Computed values

| compound | space group | case | functional | remark | ⁶³Cu anisotropic hyperfine constant b (A∥ = a + 2b) [MHz] |
|---|---|---|---|---|---|
| quartz (SiO2) | P3_221 | complex formed by Cu in an interstitial position and a B dopant on a Si site, charge +1, spin 1/2, about C1 symmetry, nucleus: Cu with 3 O at 1.84 to 2.00 Å and 1 B at 2.53 Å, part of the defect and with the most spin | hybrid DFT (HSE06) | transition-metal guests' couplings missed their lab check; the orbital term is left out, and may be large | -265 |
| β-Ga2O3 | C2/m | Cu on Ga's site, charge -1, spin 1/2, on the Ga site with 6 O at a mean 2.00 Å, about C1 symmetry, nucleus: Cu with 6 O at 1.95 to 2.25 Å, part of the defect and with the most spin | DD-PBE0 on HSE06 geometries | transition-metal guests' couplings missed their lab check; the orbital term is left out, and may be large | 304 |
| rutile GeO2 | P4_2/mnm | Cu dopant on a Ge site, charge -1, spin 1, about D2h symmetry, nucleus: Cu with 6 O at 1.94 to 1.96 Å, part of the defect and with the most spin | r2SCAN on HSE06 geometries | transition-metal guests' couplings missed their lab check; the orbital term is left out, and may be large | -11.8 |
| wurtzite ZnO | - | Cu dopant on a Zn site, charge +1, spin 1, about C1 symmetry, nucleus: Cu with 4 O at 1.88 to 1.91 Å, part of the defect and with the most spin | r2SCAN on HSE06 geometries | transition-metal guests' couplings missed their lab check; the orbital term is left out, and may be large | -35.1 |